## amorphous phase of InGaZnO4 (270 K/ps quench), Zn atom (bonded to 4 O; 3.61 Å from the defect) at interstitial H (charge +1; as a hydroxyl; nearest metals Zn at 2.4 Å, Zn at 2.5 Å, Ga at 2.6 Å, In at 2.8 Å and Zn at 2.8 Å)
LAK on r²SCAN geometries results
remark: such values missed their lab check; a learned potential made the glass; includes a lasting rearrangement of the glass
quadrupole coupling C_Q of ⁶⁷Zn: 15.7 MHz